First-principles data

Q: What does r2SCAN molecular dynamics give for one impact of a neutral 15 eV Ar atom on bare W(110) plus 14.2 F/nm² (0° incidence, targeted 0.1 Å from the highest atom, which is F, passing 0.08 Å from F 1.6 Å over the top and 1.37 Å from W level with the top, 0 K slab) (remark: one trajectory, not a mean)?
A: The kinetic energy of the atoms that stay (at the run's end, after 158 fs) is 4.24 eV, the gain in potential energy (at the run's end, after 158 fs) is 6.87 eV and the energy carried off by the damping that stands for the surrounding solid (at the run's end, after 158 fs) is 0.70 eV.

Q: What does r2SCAN molecular dynamics give for one impact of a neutral 50 eV Ne atom on bare Si(100)-p(2×2) surface with asymmetric dimers (normally incident on a substrate at 0 K, aimed 0.1 Å off the outermost silicon atom, along a line 0.10 Å from top-layer silicon and 1.82 Å from silicon 1.4 Å beneath the top) (remark: the pseudopotentials make the closest collision's repulsion too low; the slab is thin for this impact; one trajectory, not a mean)?
A: The kinetic energy of the atoms that stay (at the run's end, after 525 fs) is 4.23 eV, the gain in potential energy (at the run's end, after 525 fs) is 13.11 eV and the energy carried off by the damping that stands for the surrounding solid (at the run's end, after 525 fs) is 30.51 eV.

Q: What does r2SCAN molecular dynamics give for one impact of a neutral 50 eV Ar atom on Cl-terminated Ge(100)-(2×1) (one Cl per dimer atom) (along the surface normal, aimed 0.1 Å off the midpoint of the widest opening between the top atoms, line of flight 0.09 Å from Ge 2.6 Å down and 1.91 Å from Ge 4.0 Å down from the top, substrate at 0 K) (remark: the slab is thin for this impact; one trajectory, not a mean)?
A: The kinetic energy of the atoms that stay (at the run's end, after 366 fs) is 4.64 eV, the gain in potential energy (at the run's end, after 366 fs) is 11.66 eV and the energy carried off by the damping that stands for the surrounding solid (at the run's end, after 366 fs) is 4.21 eV.

Task: estimate the r2SCAN molecular dynamics result for one impact of a neutral 25 eV Ar atom on α-quartz SiO2(0001) hydroxylated with 9.7 geminal silanols per nm² (incident along the normal, aimed at a point 0.1 Å from the highest Si atom, on a line that passes 1.36 Å from O at the top and 1.42 Å from O 0.2 Å below the top, slab at 0 K) (remark: the total energy wasn't well conserved; one trajectory, not a mean).
Answer: kinetic energy of the atoms that stay (at the run's end, after 309 fs) 7.11 eV, gain in potential energy (at the run's end, after 309 fs) 7.57 eV and energy carried off by the damping that stands for the surrounding solid (at the run's end, after 309 fs) 9.75 eV

Q: What does r2SCAN molecular dynamics give for one impact of a neutral 15 eV Ar atom on GaN(0001) at an Cl coverage of 3/4 relative to the outermost Ga atoms (incident along the surface normal, impact point 0.1 Å from the centre of the widest gap among the topmost atoms, path 0.89 Å from Ga at 0.1 Å below the top and 0.96 Å from N at 0.7 Å below the top, substrate at 0 K) (remark: one trajectory, not a mean)?
A: The kinetic energy of the atoms that stay (at the run's end, after 267 fs) is 5.01 eV, the gain in potential energy (at the run's end, after 267 fs) is 5.48 eV and the energy carried off by the damping that stands for the surrounding solid (at the run's end, after 267 fs) is 2.23 eV.

Q: What does r2SCAN molecular dynamics give for one impact of a neutral 50 eV Ar atom on clean Si0.5Ge0.5(100)-p(2×2) surface with buckled dimers (incident at 55° from the normal, on a line that passes 1.65 Å from Ge at the top and 1.99 Å from Ge 1.5 Å below the top, slab at 0 K) (remark: one trajectory, not a mean)?
A: The kinetic energy of the atoms that stay (at the run's end, after 555 fs) is 3.35 eV, the gain in potential energy (at the run's end, after 555 fs) is 5.90 eV and the energy carried off by the damping that stands for the surrounding solid (at the run's end, after 555 fs) is 5.92 eV.

Q: What does r2SCAN molecular dynamics give for one impact of a neutral 25 eV Ar atom on monolayer of WSe2 (incident along the normal, on a line that passes 1.12 Å from Se at the top and 1.16 Å from W 1.7 Å below the top, slab at 0 K) (remark: one trajectory, not a mean)?
A: The kinetic energy of the atoms that stay (at the run's end, after 495 fs) is 7.41 eV, the gain in potential energy (at the run's end, after 495 fs) is 8.61 eV and the energy carried off by the damping that stands for the surrounding solid (at the run's end, after 495 fs) is 2.68 eV.

Task: estimate the r2SCAN molecular dynamics result for one impact of a neutral 25 eV Ne atom on rearranged amorphous Si3N4 with NH2 and NH groups (at normal incidence, lateral offsets 1.12 Å from N (4.2 Å down from the top) and 0.41 Å from Si (5.2 Å down from the top), surface at 0 K) (remark: one trajectory, not a mean; a learned potential made the glass).
Answer: kinetic energy of the atoms that stay (at the run's end, after 257 fs) 5.46 eV, gain in potential energy (at the run's end, after 257 fs) 4.55 eV and energy carried off by the damping that stands for the surrounding solid (at the run's end, after 257 fs) 11.18 eV

Task: estimate the r2SCAN molecular dynamics result for one impact of a neutral 15 eV Ar atom on bare Cu(111) plus 9.1 Cl/nm² (normal incidence, aim point 0.1 Å from the highest-lying Cu, line–atom distances 1.83 Å (Cl, 1.6 Å above top) and 1.97 Å (Cl, 1.6 Å above top), 0 K slab) (remark: the adsorbed layer starts crowded, so much of this may come from its strain's release; one trajectory, not a mean).
Answer: kinetic energy of the atoms that stay (at the run's end, after 374 fs) 3.82 eV, gain in potential energy (at the run's end, after 374 fs) 4.26 eV and energy carried off by the damping that stands for the surrounding solid (at the run's end, after 374 fs) 6.51 eV